When a Si atom (bonded to 1 H at 1.60 Å and 3 Si at 2.34 Å; bonded to the added H; 8.1 Å into the Si from the interface) at interstitial H (charge +1; 7.0 Å into the Si from the interface) in a stack of SiO2 on Si(001) is calculated with HSE06 ΔSCF (remark: atoms' shifts narrowly missed their lab check; one small model of the interface; the frozen core made Si's shifts 12% too large in test molecules), the Si 2p binding energy minus its mean over interior atoms of the silicon without the defect is 1.17 eV.

When Cu migration along the N-terminated Rh(111)/TiN(111) coincidence interface (16:13 coincidence cell, rotation angle 13.9°, TiN strained by -0.4% and -0.4%) is calculated with DFT-r2SCAN (remark: this method missed its lab check; an idealized interface), the substitutional Cu energy relative to the most stable Cu site there is 0.00 eV and the relative stability of the Cu_Rh–V_Rh pair (energy above the most stable Cu state there) is 0.45 eV.

We ran RPBE//rev-vdW-DF2 on H₂O* → OH* + H* on Mo(110) already carrying 4.5 × 10¹⁴ N(CH₃)₂/cm² (simulation cell of 1.12 nm² in the surface plane) (remark: the layer rearranges into a higher form than its reference, and a lower one may exist) and found that its ETS − E(separately adsorbed products) is 1.69 eV.

When the dissociation of [Sn(CH₃N₅)(OH)(H₂O)₂]⁺ into [Sn(CH₂N₅)(OH)(H₂O)₂] and H⁺ in aqueous solution (ligand, in any protonation state: 5-aminotetrazolate) is calculated with PBE0-D3(BJ)/SMD//B3LYP-D4 with no outer waters and a literature proton hydration energy (remark: the same calculation in ωB97M-V/SMD missed its lab check; the method's mean absolute error on like measurements is 4.1 log units), the dissociation constant (pKa, 25 °C) is 7.2.

We ran TASK on r2SCAN+rVV10 geometries on HfS₂ (P-3m1) with 2.08% Nb substitution for Hf (3.1×10²⁰ cm⁻³) (bulk layered crystal, periodic array of neutral dopants, at the undoped r2SCAN+rVV10 lattice, site symmetry 2/m, no spin-orbit coupling) (remark: not checked against measurements; another form is close in energy, and other methods may prefer it) and found that its first moment of the minority-spin Nb d-derived conduction-band level, measured from the VBM is 1.98 eV, its onset of the minority-spin Nb d-derived conduction-band states above the VBM is 1.81 eV, its maximum energy of the minority-spin Nb d level within the conduction band above the VBM is 2.06 eV, its filling fraction of the minority-spin Nb d level resonant with the conduction band is 0.0 % and its fraction on the niobium atom of the minority-spin Nb d level in the conduction band is 43 %.

When a fluorine atom occupying a sulfur lattice site in 2H-MoS₂ (μ_tot(q = +1) = 0 μB, μ_tot(q = 0) = 1 μB) is calculated with HISS (remark: this method missed its lab check), the ε(+/0) − Ev is 0.45 eV and the Ec − ε(+/0) is 0.87 eV.

We ran LC-ωPBE-D3(BJ)/SMD//B3LYP-D4 on the aqueous cleavage of the Si-C bond of SiH-CH2 at a corner of the cage Si4(CH2)6, whose other corners bear H (a cluster model of SiC) by HF (3 extra explicit H2O, [etchant] = 1 M, direct route, no adduct) (remark: this method missed its lab check) and found that its Δ‡G at 25 °C (greatest increase from the reactants or any preceding local minimum) is 193.6 kJ/mol and its per-bond log10 TST rate (rate in s⁻¹) for 1 M etchant at T = 25 °C is -21.1.

When aqueous [La(NH2OH)(OH)(H2O)6]²⁺ (square antiprismatic, singlet, ligand bound by 1 amine N, protonated at O on N; ligand, in any protonation state: hydroxylamine) is calculated with ωB97M-V/SMD//B3LYP-D4 with no outer waters, the La-N(amine) bond order (Wiberg) is 0.25, the La–OH Wiberg bond index is 0.50, the La–Ow Wiberg bond index (min) is 0.24 and the highest WBI among the La–H2O bonds is 0.25.

When the reaction SiH3N(CH3)2* → N(CH3)2* + SiH3* on Si-terminated tetragonal WSi2(112) precovered with 6.4 Br per nm² (1.24 nm² cell) is calculated with rev-vdW-DF2 (remark: this method missed its lab check on clean surfaces' barriers; the layer has a lower arrangement that the search missed; the surface itself rearranges; it binds differently on the clean surface), the ΔETS relative to the clean surface (gas-phase reference for both) is 2.06 eV.

When the gas-phase protolysis PtHF5 + H2 → PtH2F4 + HF is calculated with ωB97M-V//ωB97X-D3(BJ) (remark: this method missed its lab check on transition metals' reaction enthalpies; a species has a lower, rearranged form; strong spin-orbit coupling is left out), the ΔH_rxn at 298 K is -502.4 kJ/mol, the reaction free energy ΔG at 100 °C and 1 bar is -511.1 kJ/mol, the reaction free energy ΔG at 200 °C and 1 bar is -513.1 kJ/mol, the reaction free energy ΔG at 300 °C and 1 bar is -515.0 kJ/mol and the reaction free energy ΔG at 400 °C and 1 bar is -516.7 kJ/mol.

When the WCl₂F₃···HF precursor complex on the gas-phase protolysis pathway to WClF₄ + HCl (multiplicity = 2) is calculated with ωB97X-D3(BJ), the ΔS(298 K, 1 bar) relative to separated reactants is -135.0 J/(mol K), the net charge of the first reactant fragment from Hirshfeld population analysis is -0.16 e and the summed atomic spin populations Σρ_spin of the reactant 1 fragment is 0.99.

When an In atom (neighbours O at 2.04, 2.11, 2.12, 2.14 and 2.28 Å; nearest metal Zn at 3.04 Å; 2.24 Å from the defect) at an O vacancy with one H 2.7 Å away (charge 0; as H on metal; the missing O was bonded to 2 In and 1 Zn; the metals nearest to the vacant site are In at 1.7 Å, Zn at 2.1 Å, In at 2.2 Å, In at 3.1 Å and Zn at 3.7 Å) in amorphous oxide of In and Zn in the atomic ratio 1:1 is calculated with DFT-r2SCAN (remark: a learned potential made the glass; this form is never the stable one in HSE06), the s contribution to the local spin moment in the PAW sphere is 0.000 electrons, the p-projected spin density integrated over the atomic PAW sphere is 0.001 electrons and the nd↑ − nd↓ in the atom's PAW sphere is 0.005 electrons.

We ran PBE0-D3(BJ)/SMD//B3LYP-D4 on the aqueous reaction HF + SiF3(SbH2) → SiF4 + SbH3 (undissociated molecules at 1 mol/L in pure water, no explicit solvent) (remark: checked against only a few measurements; the continuum hydrates HF too weakly) and found that its ΔrG(25 °C) is -81.8 kJ/mol.

When heavily oxygen-doped 3C-SiC (F-43m) with 1.56% silicon-site substitution (7.6×10²⁰ cm⁻³) (periodic dopants (q = 0, site sym. mm2), undoped r2SCAN cell, w/o SOC) is calculated with LAK on r2SCAN geometries (remark: not checked against measurements; one dopant per cell can't show mixed charge states), the number of itinerant carriers in the host bands per dopant is 0.00.

We ran binary-encounter-Bethe (BEB) theory on G0W0 levels//ωB97X-D3(BJ) on gaseous MgI(OH) (name: hydroxoiodomagnesium) (remark: this method missed its lab check) and found that its maximum of the total ionization cross section σ_ion(E) for electron collisions is 10.4 Å².

When the In₂Te₃ analogue of monolayer α-In₂Se₃ (relaxation started from the polar configuration with the tetrahedral metal site below the octahedral one) is calculated with r2SCAN+rVV10 (remark: not checked against measurements), the shortest In–Te bond length for 4-coordinate In is 2.72 Å, the largest In–Te interatomic distance for In with 4 neighbours is 2.84 Å, the shortest In–Te bond length for 6-coordinate In is 2.90 Å and the largest In–Te interatomic distance for In with 6 neighbours is 3.08 Å.